At the VASP (PBE) level, TiN/HfO2 (2.4 nm)/SiO2 (0.5 nm) with 2 C and 1 N in the oxygen plane shows a gate threshold voltage of 0.269 V, a base-10 logarithm of the gate leakage current density of -5.30 A/cm², a channel charge density of 6.99 10¹²/cm² and an effective work function of the gate electrode (Φm,eff) of 4.47 eV. According to drift-diffusion with the PBEsol/HSE06 barrier, TiC on 2.1 nm HfO2 and 0.5 nm SiO2, oxygen plane with 3 vacant, contact plane with 4 vacant, second plane with 3 N has a gate threshold voltage of 0.484 V.